Formula; Symmetry; Theory; Bulk modulus B_0 [GPa]
PPdTi; Pnma; GGA-PBEsol; 192
Cr4AgZnS8; F-43m; PET-OMat-S (machine-learned potential); 82
TaSn2; I4/mcm; PET-OMat-S (machine-learned potential); 89
Ba2CaO3; Immm; rigid-ion Morse (force field); 68
VCo3Se4; P-43m; BEEF-vdW; 48
YSc3GeBiTe2; Pm; PET-MAD-S 1.6 (machine-learned potential); 60
Ag2In3SnZr2; Fmmm; HSE06 hybrid DFT; 95
ScZr8; P6/mmm; GGA-PBEsol; 97
C4TiVZr2; R3m; GGA-PBEsol; 258
AuS2Tl; P4/mbm; GGA-PBEsol; 32
AuIn4Sb; R-3m; PET-MAD-S 1.6 (machine-learned potential); 49
IrMo2ReTa4; Pmmm; PET-OMAD-S (machine-learned potential); 249
CdO6Sn2Zn; R3; GGA-PBEsol; 174
CrGa2O6Sc; R3; r2SCAN meta-GGA; 212
Hf4AlC2Se; P-6m2; MACE-MPA-0 (machine-learned potential); 155
Pd2TiZr; P4/mmm; GGA-PBEsol; 157
CFe2V; Pna21; SevenNet-0 (machine-learned potential); 191
CsRbAuP; Ama2; GGA-PBEsol; 20
MgHg2S3; Cm; GGA-PBEsol; 59
pentacopper silicide (Cu5Si); P-62m; PET-OMAD-S (machine-learned potential); 145
Al3AsBiGaP2; Cm; vdW-DF2; 52
AsBaCaCdP; Cmc21; PET-MAD-S 1.6 (machine-learned potential); 45
CsIO6Sr2; R3; r2SCAN meta-GGA; 64
AuNi2Zn; Pmmn; GGA-PBEsol; 184
C2Mo2Ta; C2/m; MACE-MPA-0 (machine-learned potential); 288
Ag3Gd3GeSi2; P-62m; SevenNet-0 (machine-learned potential); 81
In2Se5; C2/m; SevenNet-l3i5+D3(BJ) (machine-learned potential); 20
Zr4Mn; I4/m; MACE-MPA-0 (machine-learned potential); 94
Bi4CdMg3Na2Rb2; Fmm2; PET-MAD-S 1.6 (machine-learned potential); 19
Au7Pd2; P-31m; EAM (force field); 172
Ge2Sn3; Imma; r2SCAN meta-GGA; 51
AlMg3Zn8; R3m; GGA-PBEsol; 74